SnGeSeTe (R3m), +3% uniaxial strain along [0001], other dimensions held by PBE => lowest optical phonon at the zone centre (negative if imaginary) 50.15 cm⁻¹
Bi2Te3, sheet, -1% biaxial strain in its plane by PW91 => lowest optical phonon at the zone centre (negative if imaginary) 38.79 cm⁻¹
B₄SbAs₂P (#111) by PET-OMat-S (machine-learned potential) => lowest optical phonon at the zone centre (negative if imaginary) 160.7 cm⁻¹
silicon carbide (#166), under uniaxial strain of -0.8% in the [112̄0] direction by SevenNet-l3i5 (machine-learned potential) => lowest optical phonon at the zone centre (negative if imaginary) 230.1 cm⁻¹